Simulation summary

LAK with a full core hole on r²SCAN geometries gives an O atom (neighbours Zn at 1.87 Å (which has 3 O), Zn at 1.95 Å (4 O), Ga at 2.04 Å (3 O); 2.96 Å from the defect) at an O vacancy (charge 0; the missing O was bonded to 1 In and 2 Ga; nearest metals Ga at 1.5 Å, In at 1.9 Å, Ga at 2.7 Å, Zn at 3.2 Å and Zn at 3.3 Å) in low-density non-crystalline InGaZnO4 (mass density 4.75 g/cm³) (remark: such values missed their lab check; a learned potential made the glass) an O K-edge onset energy relative to that of the same atom in the defect-free cell of -0.64 eV and an O K-edge NEXAFS centroid shift referenced to the same atom without the defect of 0.08 eV.